Pd₂Cu in Immm / DFT (r2SCAN) / V/N: 14 Å3/atom
Be8Al8VSi7N24 in P1 / DFT (r2SCAN) / ΔE_f: -1.4 eV per atom